Computed values

With r²SCAN, we obtain for the (11-20) surface of tantalum ruthenium nickel silicide Ta2RuNiSi2 (R3m) (4.1 Å film) a ⟨dNN⟩ of 2.360 Å, a film thickness (nucleus to nucleus) of 2.198 Å and a min. internuclear distance of 2.307 Å.
Calculations on indium on the zinc site (next to 1 Se and 3 Te) in HgZn3SeTe3 (Amm2) (1 in 12) with PBEsol yield a substitutional energy of 0.79 eV.
Calculations on W3ReSSe7 (Pm) with LDA (remark: doubtful: it includes the strain energy of another functional's geometry) yield an E_form of -0.51 eV per atom.
Calculations on the (001) surface of Mn-Co compound Mn3Co2 (C2/c) (8.7 Å film) with MEAM (force field) yield a surface energy per unit area of 1.73 J/m2.
Calculations on BaAg2InSe4 (I-42m) with r2SCAN+SOC (remark: doubtful: the average over energy may be far from the value at the Fermi level itself, and can even change the other way) yield a density of states within about 0.4 eV of the Fermi energy of 0.277 states/eV per atom.
With HSE06, we obtain for the (100) surface of Mg2Zn3Se5 (I-4m2) (8.1 Å film) a calculated band gap Eg of 3.15 eV.
With r2SCAN+SOC, we obtain for silicon on the aluminum site (12-fold site) in Ti-Co-Al compound Ti2Co3Al3 (P4mm) (1 in 12) a density of states within about 0.4 eV of the Fermi energy of 0.574 states/eV per atom.
Calculations on Sr4CaCdN2Bi2 (P4/mmm) with BEEF-vdW yield an elastic constant C44 of 39.33 GPa, a VRH Poisson's ratio of 0.190, a polycrystalline longitudinal elastic wave velocity vl of 3.954 km s⁻¹, a S-wave velocity of the polycrystalline material of 2.447 km s⁻¹ and a Debye temperature (elastic) of 267.3 K.
Calculations on neutral molybdenum on the aluminum site in Ti-Mo-Al compound Ti3MoAl2 (P-3m1) (54-atom cell, from the pure elements) with HSE06 (remark: doubtful: it includes the strain energy of another functional's geometry) yield a defect formation energy of 0.51 eV.
Calculations on the (100) surface of tungsten vanadium oxide WV2O6 (P42/mnm) (9.3 Å film) with HSE12s (remark: doubtful: the run may have ended in a false, metastable or unconverged electronic or spin state) yield an ionization potential (IP) of 7.37 eV.
Calculations on CaSnTeO6 (P312) with r²SCAN yield a hole effective mass (harmonic mean over directions) of 3.552 m₀.
With r²SCAN, we obtain for bromine on the carbon site (site 5 of 5) in carborundum (SiC) (P3m1) (1 in 20) a substitutional energy of 6.19 eV.
Calculations on In4GaB3Sb8 (P3m1) with LDA yield a mixing energy relative to InBSb2 and InGaSb2 in the P3m1 structure of 0.452 meV atom⁻¹.
With r²SCAN, we obtain for the (11-20) surface of rubidium thallium iodide RbTlI2 (R3m) (14.7 Å film) a surface energy per unit area of 0.15 J/m2.
Calculations on the (110) surface of Ti-V-Sn compound Ti2VSn (P4/mmm) (7.0 Å film) with LDA yield a vacuum work function of 4.73 eV.
With HSE06, we obtain for the (110) surface of Ru-Ir-Zn compound Ru2Ir3Zn (P4/mmm) (7.6 Å film) a density of states within about 0.2 eV of the Fermi energy of 0.717 states/eV per atom.